Crystal  Symmetry  Case  Functional  Remark  Result  expt.
Cd2H2O3  P-3m1, No. 164  -  evGW0@r2SCAN  -  theoretical minimum vertical band gap 2.309 eV  -
HfTi3C2N2  P4/mmm  Mo substituting for Ti (next to 4 C and 2 N), 1 in 12  r²SCAN  -  energy of substitution 2.39 eV  -
Al4As5In3Sb2  Cm, No. 8  -  HSE  -  theoretical max. energy gap near EF 0.955 eV; theoretical highest occupied to lowest unoccupied eigenvalue gap 0.955 eV  -
Ta2NbWRu2  Cmmm  -  GGA-PBEsol  -  density of states within about 0.2 eV of the Fermi energy 0.724 states/eV per atom; GH 104.0 GPa; isotropic Young's modulus in the Voigt–Reuss–Hill (VRH) scheme 276.2 GPa; Poisson's ratio (Voigt–Reuss–Hill average) 0.328; polycrystalline longitudinal sound velocity 5.248 km/s; polycrystalline shear wave velocity 2.658 km/s  -
CoN3Ra  C2/m, No. 12  (010) surface, film thickness 4.5 Å  HSE  -  theoretical minimum vertical band gap 0.976 eV  -
Cu2SiTe3  Cc, No. 9  -  HSE  -  theoretical max. energy gap near EF 1.015 eV; theoretical highest occupied to lowest unoccupied eigenvalue gap 1.015 eV  -
Cu7Pt4Rh  P-3m1, No. 164  -  GGA-PBEsol  -  bulk modulus 218 GPa  -
β-OsP4  -  -  HSE  -  theoretical max. energy gap near EF 2.068 eV; theoretical highest occupied to lowest unoccupied eigenvalue gap 2.068 eV  band gap 0.6 eV (h, triclinic, powder, 450 to 500 K, thermal gap, twice the resistivity activation energy, resistivity vs temperature)
Ba6ScAl3O12  Amm2  -  SevenNet-0 (machine-learned potential)  -  E_form -2.87 eV atom⁻¹  -
MgY2Se3  I4/mmm  (110) surface, 11.2 Å film  HSE12s  doubtful: it includes the strain energy of another functional's geometry  E_surf 0.50 J m⁻²  -
Zr3Pd5  P4/mmm  -  PET-MAD-S 1.6 (machine-learned potential)  -  average volume per atom 17.6 Å3/atom  -
Cl2NbSe2  P-1, No. 2  niobium-site tungsten (W_Nb), 1/6 substitution  r2SCAN+D3(BJ)  -  net spin magnetisation per cell 1 μB; maximum site-projected spin moment 0.211 μB  -
W5Mo7  C2/m  Nb substituting for W (next to 6 Mo and 2 W), 1 in 15  HSE  doubtful: it includes the strain energy of another functional's geometry  energy of substitution -0.43 eV  -
BaS3Sc2  P-3m1, No. 164  -  r²SCAN  -  a 3.848 angstrom; unit-cell parameter c 10.06 angstrom; density ρ 4.165 g cm⁻³; mean nearest-neighbour distance 2.710 angstrom; minimum atomic pair distance r_min 2.623 angstrom  -
RuRh4  R-3m  (10-11) surface, 4.6 Å film  r2SCAN+SOC  -  work function 5.02 eV  -
Cu2LaS2Te2Y  Pc, No. 7  -  DFT-LDA  doubtful: it includes the strain energy of another functional's geometry  E_form -1.30 eV atom⁻¹  -